{"compound": "a free-standing (101) film of 8 cation layers cut from polar orthorhombic (Pca21) HfO2", "system": "polar axis c, with 1 × (O replaced by N on the positive face and H⁺ added on the negative face) per 36 Å² cell", "method": "r²SCAN+rVV10", "remark": "not checked against measurements", "mean bond length of O bound to 2 cations (at the polarization's negative face) [Å]": 1.97, "mean Bader charge of O bound to 2 cations (at the polarization's negative face) [e]": -1.25, "mean bond length of O bound to 3 cations (at the polarization's negative face) [Å]": 2.13, "mean Bader charge of O bound to 3 cations (at the polarization's negative face) [e]": -1.32, "mean bond length of OH bound to 2 cations (at the polarization's negative face) [Å]": 2.22, "mean Bader charge of OH bound to 2 cations (at the polarization's negative face) [e]": -0.70}
{"compound": "freestanding ZrO2 membrane with (010) faces and 6 cation layers, derived from the antipolar orthorhombic Pbca polymorph", "system": "indexed with a = 10.1 Å, b = 5.3 Å, c = 5.1 Å, clean slab biaxially strained by -1.5%", "method": "r²SCAN+rVV10", "remark": "not checked against measurements", "mean bond length of O bound to 2 cations (at the surface) [Å]": 1.99, "mean Bader charge of O bound to 2 cations (at the surface) [e]": -1.24, "mean bond length of O bound to 3 cations (at the surface) [Å]": 2.15, "mean Bader charge of O bound to 3 cations (at the surface) [e]": -1.34}
{"compound": "slab model of the monoclinic Hf0.5Zr0.5O2 (-101) surface (P21/c, free-standing, 7 cation layers)", "system": "Hf and Zr ordered on alternating planes, unpassivated", "method": "r²SCAN+rVV10", "remark": "not checked against measurements", "mean bond length of O bound to 2 cations (at the surface) [Å]": 2.00, "mean Bader charge of O bound to 2 cations (at the surface) [e]": -1.29, "mean bond length of O bound to 3 cations (at the surface) [Å]": 2.10, "mean Bader charge of O bound to 3 cations (at the surface) [e]": -1.30}
{"compound": "substrate-free ultrathin film of anatase-type TiO2 (parent space group I41/amd, (112) orientation, 4 cation layers)", "system": "zero adsorbate coverage", "method": "r²SCAN+rVV10", "remark": "not checked against measurements", "mean bond length of O bound to 2 cations (at the surface) [Å]": 1.84, "mean Bader charge of O bound to 2 cations (at the surface) [e]": -1.08, "mean bond length of O bound to 3 cations (at the surface) [Å]": 1.95, "mean Bader charge of O bound to 3 cations (at the surface) [e]": -1.15}